{"compound": "reaction Cu(dmap)2* → Cu(CH3N(CH3)CH2CH(CH2)O)(dmap)* + H* on Al-terminated θ-CuAl2(001) precovered with 16.4 H per nm²", "system": "1.83 nm² cell, dmap: 1-dimethylamino-2-propoxide", "method": "rev-vdW-DF2", "remark": "this method missed its lab check on clean surfaces' barriers; the surface itself rearranges; a bond is so stretched that an adsorbate may be little more than its pieces; the layer rearranges into a higher form than its reference, and a lower one may exist; an adsorbed state may be short-lived; it may split as it lands; the barrier may be far too high, as the path may not begin at the reactant's lowest pose; may include a further rebuilding of the surface", "activation barrier from the adsorbed reactant [eV]": 3.45}
{"compound": "surface reaction Rh(acac)3(ads) → Rh(acac)2(ads) + acac(ads) on Rh(211) at an initial O coverage of 5.6 nm⁻²", "system": "1.78 nm² cell, acac: acetylacetonate", "method": "rev-vdW-DF2", "remark": "this method missed its lab check on clean surfaces' barriers; DFT didn't follow the whole path", "activation barrier from the adsorbed reactant [eV]": 1.15}
{"compound": "the reaction Mo((CH3)3CN)2(N(CH3)2)2* → Mo((CH3)3CN)(N(CH3)2)2* + (CH3)3CN* on Mo(110) precovered with 5.7 CH3 per nm²", "system": "1.75 nm² cell", "method": "optB88-vdW//rev-vdW-DF2", "remark": "the same calculation in rev-vdW-DF2 missed its lab check on clean surfaces' barriers; getting through the layer probably has a higher barrier", "activation barrier from the adsorbed reactant [eV]": 0.78, "energy of the transition state relative to the gas-phase reactant [eV]": -0.35}
{"compound": "the reaction RuCp2* → Ru(Cp)* + (Cp)* on Ru(0001) precovered with 3.8 CO per nm²", "system": "1.59 nm² cell", "method": "r2SCAN+rVV10//rev-vdW-DF2", "remark": "the same calculation in rev-vdW-DF2 missed its lab check on clean surfaces' barriers; the saddle is mainly another motion than the bond's breaking", "activation barrier from the adsorbed reactant [eV]": 1.36}
{"compound": "CH3C(CH2)2NH2* → CH3C(CH)(CH2)NH2* + H* on Pt(111)", "method": "optB88-vdW//rev-vdW-DF2", "remark": "the same calculation in rev-vdW-DF2 missed its lab check", "activation barrier from the adsorbed reactant [eV]": 1.37}
{"compound": "elementary step CH3F* + * → CH3* + F* on Mo5Si3(110) with Si termination", "method": "r2SCAN+rVV10//rev-vdW-DF2", "remark": "the same calculation in rev-vdW-DF2 missed its lab check; a structure isn't fully relaxed", "activation barrier from the adsorbed reactant [eV]": 0.60, "energy of the transition state relative to the gas-phase reactant [eV]": 0.33}
{"compound": "IrO(CH2CHCHCH2)* → IrO* + CH2CHCHCH2* on Ir(100)", "method": "r2SCAN+rVV10//rev-vdW-DF2", "remark": "the same calculation in rev-vdW-DF2 missed its lab check; the surface itself rearranges; only an estimate, as no saddle converged", "activation barrier from the adsorbed reactant [eV]": 0.95}
{"compound": "bond scission in adsorbed SiClCH3 yielding SiCH3* + Cl* on the Si/Ti-terminated (131) plane of the C54 polymorph of TiSi2 (Miller indices for a < b < c)", "method": "RPBE//rev-vdW-DF2", "activation barrier from the adsorbed reactant [eV]": 0.05}
{"compound": "reaction SiH3N(CH3)2* → SiH2N(CH3)2* + H* on Si-terminated tetragonal MoSi2(112) precovered with 1.8 C6H6 per nm²", "system": "simulation cell of 1.65 nm² in the surface plane", "method": "RPBE//rev-vdW-DF2", "remark": "an adsorbed state may be short-lived; the barrier may be too high, as the path starts above the reactants' lowest state; the reactant is unbound in this method, so this means little", "activation barrier from the adsorbed reactant [eV]": 0.30}
{"compound": "elementary step Al(CH2CHCH2)(CH3)* + * → Al(CH2CHCH2)* + CH3* on Al-terminated NiAl(100)", "method": "rev-vdW-DF2", "remark": "this method missed its lab check", "activation barrier from the adsorbed reactant [eV]": 0.39}
{"compound": "SiCl2CH3* → CH3* + SiCl2* on W(110)", "method": "rev-vdW-DF2", "remark": "this method missed its lab check; only an estimate, as no saddle converged; further bonds break past the saddle", "activation barrier from the adsorbed reactant [eV]": 1.04}
{"compound": "the reaction Mo(NH2)(PF3)4* → Mo(NH2)(PF3)3* + PF3* on Mo/N-terminated β-Mo2N(001)", "method": "r2SCAN+rVV10//rev-vdW-DF2", "remark": "the same calculation in rev-vdW-DF2 missed its lab check; only an estimate, as no saddle converged", "activation barrier from the adsorbed reactant [eV]": 0.16}
{"compound": "elementary step SiHCl3* → SiHCl2* + Cl* over Ni/Si-terminated NiSi(111) with 7.8 Ni adatoms per nm²", "system": "simulation cell of 1.16 nm² in the surface plane", "method": "rev-vdW-DF2", "remark": "this method missed its lab check on clean surfaces' barriers; an adsorbed state may be short-lived; it may split as it lands; only an estimate, as no saddle converged", "activation barrier from the adsorbed reactant [eV]": 0.16}
{"compound": "the reaction CH2CCHC(CH)O* → CH2CCHCO* + CH* on Al/Ru-terminated RuAl(110)", "method": "rev-vdW-DF2", "remark": "this method missed its lab check", "activation barrier from the adsorbed reactant [eV]": 0.49}
{"compound": "cleavage of SiH3CH3* into SiH2CH3* + H* on a δ-Ni2Si(100) slab (cell axes b < a < c) terminated by Ni and pre-covered by 5.7 Cl per nm²", "system": "simulation cell of 1.05 nm² in the surface plane", "method": "rev-vdW-DF2", "remark": "this method missed its lab check on clean surfaces' barriers; the saddle is mainly another motion than the bond's breaking", "activation barrier from the adsorbed reactant [eV]": 0.37, "energy of the transition state relative to the gas-phase reactant [eV]": -1.11, "energy of the transition state less that on the clean surface, both relative to the gas [eV]": 0.50}
{"compound": "bond-breaking step that turns adsorbed CH3CNHCH2 into adsorbed CH3CNHCH plus hydrogen adatom on Co/Si-terminated CoSi2(110)", "method": "optB88-vdW//rev-vdW-DF2", "remark": "the same calculation in rev-vdW-DF2 missed its lab check", "activation barrier from the adsorbed reactant [eV]": 0.77}
{"compound": "HfSi(210) surface reaction SiH2CH3* → SiHCH3* + H* (Si-terminated slab, cell edges b < c < a)", "method": "r2SCAN+rVV10//rev-vdW-DF2", "remark": "the same calculation in rev-vdW-DF2 missed its lab check", "activation barrier from the adsorbed reactant [eV]": 0.31}
{"compound": "reaction Ni(CH2CHCH2)(Cp)* → Ni(CH2CHCH2)* + (Cp)* on Si-terminated NiSi2(111) precovered with 5.2 CH3 per nm²", "system": "simulation cell of 1.15 nm² in the surface plane", "method": "optB88-vdW//rev-vdW-DF2", "remark": "the same calculation in rev-vdW-DF2 missed its lab check on clean surfaces' barriers; DFT didn't follow the whole path", "activation barrier from the adsorbed reactant [eV]": 0.67, "energy of the transition state relative to the gas-phase reactant [eV]": -0.23}
{"compound": "bond scission C2H2* → CHC* + H* on Ru/Si-terminated CsCl-structure RuSi(110) bearing 9.3 coadsorbed SiCl per nm²", "system": "simulation cell of 0.97 nm² in the surface plane", "method": "optB88-vdW//rev-vdW-DF2", "remark": "the same calculation in rev-vdW-DF2 missed its lab check on clean surfaces' barriers; the surface itself rearranges; the layer rearranges into a lower form than its reference; the layer has a lower arrangement that the search missed; the top lies below the separated reactants or products", "activation barrier from the adsorbed reactant [eV]": 1.48}
{"compound": "cleavage of AlI3* into AlI2* and I* on Al3Sc(111) with Al/Sc termination and 3.0 preadsorbed Cp per nm²", "system": "simulation cell of 2.03 nm² in the surface plane", "method": "rev-vdW-DF2", "remark": "this method missed its lab check on clean surfaces' barriers; an adsorbed state may be short-lived; may include a further rebuilding of the surface", "activation barrier from the adsorbed reactant [eV]": 0.50}
{"compound": "the reaction Hf(NH)Br* → HfBr* + NH* on Hf/N-terminated HfN(100)", "method": "optB88-vdW//rev-vdW-DF2", "remark": "the same calculation in rev-vdW-DF2 missed its lab check", "activation barrier from the adsorbed reactant [eV]": 2.67}
{"compound": "reaction Zr(CH3)2Cp2* → Zr(CH2)(CH3)Cp2* + H* on Al-terminated D023-ZrAl3(110)", "method": "optB88-vdW//rev-vdW-DF2", "remark": "the same calculation in rev-vdW-DF2 missed its lab check; the barrier may be too low, as DFT didn't follow the whole path", "activation barrier from the adsorbed reactant [eV]": 0.94, "energy of the transition state relative to the gas-phase reactant [eV]": 0.11}
{"compound": "reaction Co(tmeda)Cl2* → CoCl2* + tmeda* on Co/Si-terminated CoSi(100) precovered with 6.4 Cl per nm²", "system": "1.56 nm² cell, tmeda: tetramethylethylenediamine", "method": "optB88-vdW//rev-vdW-DF2", "remark": "the same calculation in rev-vdW-DF2 missed its lab check on clean surfaces' barriers; the barrier may be far too high, as the path may not begin at the reactant's lowest pose; only an estimate, as no saddle converged", "activation barrier from the adsorbed reactant [eV]": 0.91}
{"compound": "the reaction Si2H6* → 2 SiH3* on Si-terminated TaSi2(10-12) precovered with 11.8 Si per nm²", "system": "1.53 nm² cell", "method": "RPBE//rev-vdW-DF2", "remark": "the reactant is unbound in this method, so this means little", "activation barrier from the adsorbed reactant [eV]": 1.25}